First-principles data

SnCuO$_2$ [P4mm] / rVV10 / avg. Fermi velocity v$_F$: 3.729 10⁵ m/s
Ni3Zn2Sn2 [C2/m], (001) surface, 14.1 Å film / PBEsol / work function φ: 4.31 eV
Hf2SiGeO8 [Fmm2] / r²SCAN (remark: doubtful: it includes the strain energy of another functional's geometry) / ΔE$_f$: -2.91 eV atom⁻¹
TiSi [Cmmm] / revPBE / cell volume per atom: 14.9 A^3/atom